Computed values

Compound; Symmetry; Functional; Result
strontium silver antimonide SrAgSb; P63/mmc; r2SCAN+rVV10; "hole eff. mass (ab plane) 0.11 m₀; m*h,∥c 0.59 m₀"
(NH4)2Ge7O15; C2/c; r2SCAN shifted to the HSE06 gap; "refractive index at 589 nm in a direction 25° from the a axis 1.68; refractive index at 39° from [001] at a wavelength of 589 nm 1.69; b-axis refractive index at 589 nm 1.69"
rubidium calcium scandium chloride RbCaScCl6; P-31c; r2SCAN+rVV10; effective mass of electrons 44.00 m₀
MnPd8Te2; C2/m; r2SCAN meta-GGA; calculated band gap including spin-orbit coupling 0.00 eV